oxygen interstitial in the subsurface region of Ir(100), 1.7 O nm⁻², minimum-energy site for 2.15 Å ≤ depth ≤ 4.3 Å; BEEF-vdW on rescaled rev-vdW-DF2 geometries (remark: the same calculation in rev-vdW-DF2 missed its lab check on pure metals; the real surface reconstructs, unlike this one); absorption energy E_abs (O from gaseous H2O minus H2, negative values exothermic) 4.61 eV; ΔE vs. O(ads) 4.08 eV
subsurface P interstitial at the Si-terminated ZrSi2(021) surface, c < a < b setting, P coverage 1.6 nm⁻², lowest-energy site at depth ≤ 2.58 Å; rev-vdW-DF2 (remark: this method missed its lab check on pure metals; a whole plane shifted sideways, so it may depend on the slab's size; metastable, as a structure with a displaced host atom lies over 1 eV lower); phosphorus absorption energy (gas reference: PH3 minus 3/2 H2, negative for exothermic uptake) 2.14 eV; ΔE vs. P(ads) 3.62 eV
interstitially dissolved N in the subsurface region of Ti5Si3(0001) terminated by Si and Ti, 2.1 nitrogen atoms per nm², in the most stable of the sites lying up to 2.15 Å under the surface; RPBE on rescaled rev-vdW-DF2 geometries (remark: the same calculation in rev-vdW-DF2 missed its lab check on pure metals); nitrogen absorption energy (gas reference: NH3 minus 3/2 H2, negative for exothermic uptake) -2.65 eV; ΔE vs. N(ads) -1.38 eV